transition-state theory on optB88-vdW//r2SCAN+rVV10 run on amorphous SiO2 with 4.1 OH per nm², reaction C2H6ClSi* + H2 → C2H7ClSi + H* at a full inhibitor layer of dichlorodimethylsilane (bound by SiMe2Cl2 + H* → SiC2H6Cl* + HCl; 2.8 per nm²), 1.45 nm² cell, gas at 10 Pa (remark: r2SCAN+rVV10 missed its lab check on layers' densities and losses; one patch of a glass that a learned potential made; the loss may only thin the layer; the slab has a lower form) finished: log10 of the net rate per site in s⁻¹, ignoring competing reactions (150 °C) = -28.1, log10 of the net rate per site in s⁻¹, ignoring competing reactions (250 °C) = -22.3, log10 of the net rate per site in s⁻¹, ignoring competing reactions (350 °C) = -18.3, log10 of the net rate per site in s⁻¹, ignoring competing reactions (450 °C) = -15.5